formula  system  functional  remark  smallest bond length d(O–Zr) [Å]  length of the longest oxygen–zirconium bond [Å]  substrate–adsorbate bond distance d(O–Mg) [Å]
bare monoclinic-phase ZrO₂ (1̄11) substrate  surface O atom (bonded to 2 Zr, and to Mg of the adsorbate; level with the adsorbate-free surface's top heavy atom) beside intact adsorbed MgCp2, adsorption density 0.75 nm⁻²  r2SCAN+rVV10  partly dissociated, with a bond stretched by over 18%  2.06  2.08  1.92